Computed values

Compound & Symmetry & Functional & Remark & Wavenumber of the lowest-lying optical phonon at the Brillouin zone centre (negative if imaginary) [1/cm] \\
\hline
Mg3Cd2ZnS6 & P-4m2 & BEEF-vdW & - & 41.10 \\
Ca8Co & Fm-3m & GGA-PBEsol & - & 64.96 \\
CoAgCu6 & P2/m & SevenNet-l3i5 (machine-learned potential) & - & 54.67 \\
C3H6N2S & P2_1/c & r2SCAN+D3(BJ) & doubtful: the cells may differ in a second way, such as a distortion that only some of them made, so their differences needn't come from the stated change & -56.24 \\